DFT results

At the r2SCAN level, a (001)-oriented surface of Hf₃NiO (space group Cmcm, orthorhombic) (no spin) shows a specific surface energy of 1.89 J m-2.

At the perturbation theory (r2SCAN) level, Hg4As3P5 (space group P1) (temperature: 600, bands: hse06, carriers: holes, doping: 19) shows a high-frequency dielectric constant used as input to AMSET of 12.6.

According to r2SCAN, SrLa3Al6Th4Si6O10 (space group R3m) has a theoretical band gap of 0.00 eV.

According to r2SCAN, Al₅BO₅ (space group P3, trigonal) has a magnetization M of 0.00 Bohr magnetons per atom.

At the r2SCAN level, Ba₃AlO₄F (space group I4/mcm, tetragonal) shows an E_f of -3.28 eV atom⁻¹.

According to r2SCAN+U, MnV₂F₆ (space group P4₂/mnm, tetragonal) has a density of 3.93 g cm⁻³ and a signed distance to the hull of all other phases (positive above) of 2 meV atom⁻¹.

According to HSE06, a neutral O vacancy in alpha-Al2O3 (space group R-3c) has a neutral vacancy formation energy E_f for the highest-electronegativity element of 7.13 eV and a vacancy-induced change in total magnetic moment of 0.00 μB.

According to r2SCAN, the (321) surface of Mg4Pd3Cu (space group Im-3m) has a specific surface energy of 1.30 J m-2.

At the r2SCAN+rVV10 level, MgTeBr (space group P2/m, monoclinic) shows a theoretical Kane parameter E_p for the transition across the lowest direct bandgap of 0.07 eV.

At the r2SCAN+rVV10 level, PdGeSe (space group P2₁3, cubic) shows an atomic volume of 18.5 Å3/atom.

At the r2SCAN level, Hf3Sb2O9 (space group C2) shows an atomic volume of 12.2 Å3/atom.

According to r2SCAN+U, a (010)-oriented surface of tricalcium tungstate (space group Pc, monoclinic) has a specific surface energy of 1.24 J m-2.